DFT results

According to TPSS, Ni3Ag [Pm-3m] (on the lattice of Ni3In) has a net magnetic moment of 0.39 μB/atom.
According to r2SCAN+SOC, Na2TiCrS4 [P2/m, no. 10] has a net magnetic moment of 0.50 μB/atom.
According to DFT-HSE06, Au2CrO2 [P-3m1] has a net magnetic moment of 0.59 μB/atom.
According to optB88-vdW, Sr2TiGaN [P4/mmm, no. 123] has a net magnetic moment of 0.21 μB/atom.
According to DFT-PBEsol, ZrMn2O6 [P-31m] (at 2.5 GPa) (remark: not the ground state) has a net magnetic moment of 0.67 μB/atom.
At the PBEsol+SOC level, FeCu4S4 [I-42m, no. 121] shows a net magnetic moment of 0.44 μB/atom.
At the OFR2 level, Fe2Al3 [P-3m1, no. 164] shows a net magnetic moment of 0.00 μB/atom.
According to DFT-PBEsol, LaFeCo2 [C2/m, no. 12] (remark: doubtful: it relaxed to a cell whose proportions differ from the given one's by over 8%) has a net magnetic moment of 0.75 μB/atom.
At the r2SCAN+rVV10 level, TiMn2Ga [Fm-3m, no. 225] (on the lattice of WMn2Ga) (remark: doubtful) shows a net magnetic moment of 1.17 μB/atom.
According to DFT-PBEsol, CsNaMoCl6 [P312, no. 149] (-1.2% biaxial strain in the (0001) plane) has a net magnetic moment of 0.22 μB/atom.
At the DFT-HSE06 level, Ba2LaRuO6 [R-3, no. 148] (+2% uniaxial strain along [0001]) (remark: not the ground state) shows a net magnetic moment of 0.30 μB/atom.
At the DFT-PBEsol level, Li2CoSnO4 [P2/m] shows a net magnetic moment of 0.38 μB/atom.